1. a-SiO2 surface at a coverage of 4.1 OH/nm², band of the antisymmetric Si-Cl stretch of Cl bonded to Si (mixed with the skeletal bend at Si bonded to three Cl and O; the lower in wavenumber of 2 such; one mode per cell) at the reacting site after the step O-H* + SiCl4 → O-SiCl3* + HCl, simulation cell of 1.5 nm²: PBEsol (remark: one small patch, and a learned potential made the glass; the product may have lower forms) mean bond length ⟨r⟩ of the stretching bonds 2.042 Å